Q: What does r²SCAN give for Te_Ni (q = 0) in Ni1 O2 Te1 (No. 166) (32-atom host supercell) (remark: doubtful)?
A: The total magnetic moment per cell is 1.913 μ_B.

Q: What does r²SCAN give for Rh_Ru in Al1 Cu1 Ru1 (No. 216) (1-in-8 replacement) (remark: doubtful)?
A: The total magnetic moment per cell is 0.906 μ_B.

Q: What does GAM give for As1 Cr2 Mo4 S4 Se7 (No. 8) (intermediate pair) (remark: doubtful: the moment doesn't fit the electron count, so bands are partly filled on this k-mesh)?
A: The total magnetic moment per cell is 8.197 μ_B and the max. atomic spin moment m_s is 2.758 μ_B.

Task: estimate the r2SCAN+rVV10 result for Bi substituting for Te in K2HgTe2 (Ibam) (1 in 12).
Answer: total magnetic moment per cell 1 μ_B and max. atomic spin moment m_s 0.388 μ_B

Q: What does MGGAC give for Pb_Fe (q = 0) (site 2 of 2) in Fe2 O14 P4 Pb1 (No. 2) (42-atom host supercell) (remark: not the ground state)?
A: The total magnetic moment per cell is 16 μ_B and the max. atomic spin moment m_s is 4.304 μ_B.

Task: estimate the r2SCAN+rVV10 result for V_O (q = 0) (next to 1 Fe and 1 Ta) in lead ferrotantalate (No. 38) (30-atom host supercell) (remark: not the ground state; doubtful: the run may have ended in a false, metastable or unconverged electronic or spin state).
Answer: total magnetic moment per cell 12.91 μ_B and max. atomic spin moment m_s 3.785 μ_B

Task: estimate the r2SCAN+D3(BJ) result for Zn substituting for B in NaBTiO4 (I-4) (1 in 5).
Answer: total magnetic moment per cell 1 μ_B and max. atomic spin moment m_s 0.069 μ_B

Task: estimate the r²SCAN result for Ir_Ge in orthorhombic CZGS (1-in-4 replacement).
Answer: total magnetic moment per cell 0.937 μ_B and max. atomic spin moment m_s 0.351 μ_B

Q: What does LDA give for Zn_Al in Al2 Ga1 P2 Sb1 (No. 119) (1-in-10 replacement) (remark: doubtful)?
A: The total magnetic moment per cell is 0.001 μ_B and the max. atomic spin moment m_s is 0.000 μ_B.

Task: estimate the DD-r2SCANH result for Se_Au (q = 0) in Au1 Cs5 O2 Se1 (No. 123) (36-atom host supercell).
Answer: total magnetic moment per cell 1 μ_B and max. atomic spin moment m_s 0.253 μ_B

Q: What does PBEsol give for Cl_Se (site 2 of 9) in a sheet of Hf1 S1 Se9 Sn4 (1-in-18 replacement) (remark: doubtful)?
A: The total magnetic moment per cell is 0.313 μ_B and the max. atomic spin moment m_s is 0.021 μ_B.

Task: estimate the PBEsol result for Cd_Cu (site 2 of 2) in Cu2 K1 Nb1 Se4 (No. 6) (1-in-8 replacement) (remark: doubtful).
Answer: total magnetic moment per cell 0.498 μ_B and max. atomic spin moment m_s 0.114 μ_B

Q: What does LDA give for H_i (q = 0) in ordered Sn0.25Ge0.375Si0.375 (No. 38) (32-atom host supercell) (remark: doubtful)?
A: The total magnetic moment per cell is 0.105 μ_B and the max. atomic spin moment m_s is 0.013 μ_B.

Q: What does PBEsol give for Ge substituting for Si in Ba3Fe3Si2NbO14 (P321) (1 in 4) (remark: not the ground state)?
A: The total magnetic moment per cell is 30 μ_B and the max. atomic spin moment m_s is 3.682 μ_B.

Task: estimate the AM05 result for Rh_Ti in half-Heusler TiPtGe (No. 216) (1-in-8 replacement) (remark: doubtful: the moment doesn't fit the electron count, so bands are partly filled on this k-mesh).
Answer: total magnetic moment per cell 0.567 μ_B and max. atomic spin moment m_s 0.221 μ_B

Q: What does PBEsol give for Sb_Si (site 1 of 3) in breyite (monocalcium silicate) (No. 2) (1-in-6 replacement)?
A: The total magnetic moment per cell is 1 μ_B and the max. atomic spin moment m_s is 0.199 μ_B.

Task: estimate the PBEsol result for Fe_Co (next to 9 Co and 3 Ni) in Co3 Ni1 Pd1 (No. 160) (16.7% Fe doping) (remark: doubtful: differences from other cells or methods may come from unequal k-meshes, smearings or other settings).
Answer: total magnetic moment per cell 12.88 μ_B

Q: What does rMS-RPBEl give for O_C in C1 Co1 Y1 (No. 131) (1-in-8 replacement) (remark: doubtful)?
A: The total magnetic moment per cell is 7.386 μ_B.

Q: What does r²SCAN give for a neutral F vacancy (6-fold site) in Rb2KMnF6 (I4/m) (30-atom cell)?
A: The total magnetic moment per cell is 13 μ_B and the max. atomic spin moment m_s is 3.973 μ_B.

Q: What does rev-vdW-DF2 give for Pb_Ga (site 3 of 7) in As4 Ga7 P2 Sb1 (No. 160) (1-in-21 replacement) (remark: doubtful)?
A: The total magnetic moment per cell is 0.001 μ_B and the max. atomic spin moment m_s is 0.000 μ_B.

Q: What does r²SCAN give for Bi_Ni in La2 Ni1 O6 Pt1 (No. 12) (1-in-4 replacement) (remark: not the ground state)?
A: The total magnetic moment per cell is 5 μ_B and the max. atomic spin moment m_s is 1.584 μ_B.

Q: What does rVV10 give for W_Pt (site 3 of 3) in platinum monosulfide (No. 84) (1-in-16 replacement) (remark: doubtful: the moment doesn't fit the electron count, so bands are partly filled on this k-mesh)?
A: The total magnetic moment per cell is 3.639 μ_B and the max. atomic spin moment m_s is 2.057 μ_B.

Q: What does LDA give for Zn_In in delafossite silver indium oxide (1-in-7 replacement) (remark: doubtful)?
A: The total magnetic moment per cell is 0.000 μ_B and the max. atomic spin moment m_s is 0.000 μ_B.

Task: estimate the r²SCAN result for Ir_Mg in pyrite-type magnesium dioxide (1-in-8 replacement).
Answer: total magnetic moment per cell 1 μ_B and max. atomic spin moment m_s 0.086 μ_B

Task: estimate the HSE06 result for Ge substituting for P (site 2 of 5) in In5AlP5Sb (P3m1) (1 in 15) (remark: doubtful).
Answer: total magnetic moment per cell 0.000 μ_B and max. atomic spin moment m_s 0.000 μ_B

Task: estimate the r²SCAN result for Re_Mg in alpha-dimagnesium tricarbide (4.17% Re doping).
Answer: total magnetic moment per cell 1 μ_B

Q: What does r2SCAN+D3(BJ) give for Ag substituting for W in SrWO4 (C2/c) (1 in 4)?
A: The total magnetic moment per cell is 3 μ_B and the max. atomic spin moment m_s is 0.859 μ_B.

Q: What does MGGAC give for V_N (q = 0) in C6 N6 Ni1 Pt1 (No. 225) (28-atom host supercell)?
A: The total magnetic moment per cell is 4.994 μ_B and the max. atomic spin moment m_s is 1.732 μ_B.

Task: estimate the HLE17 result for V_K (q = 0) (site 2 of 2) in Bi1 Cl6 In1 K2 (No. 146) (30-atom host supercell) (remark: doubtful: the moment doesn't fit the electron count, so bands are partly filled on this k-mesh).
Answer: total magnetic moment per cell 0.778 μ_B and max. atomic spin moment m_s 0.276 μ_B

Task: estimate the r2SCAN+D3(BJ) result for a neutral Ta vacancy in ScHfTaO6 (P42nm) (36-atom cell).
Answer: total magnetic moment per cell 5 μ_B and max. atomic spin moment m_s 1.099 μ_B

Task: estimate the LDA result for P_S in F1 O4 Rb1 S1 (No. 2) (16.7% P doping).
Answer: total magnetic moment per cell 1 μ_B and max. atomic spin moment m_s 0.380 μ_B

Task: estimate the PBEsol result for Ge_In in Ga1 In1 Li2 S4 (No. 82) (1-in-4 replacement) (remark: doubtful).
Answer: total magnetic moment per cell 0.109 μ_B and max. atomic spin moment m_s 0.021 μ_B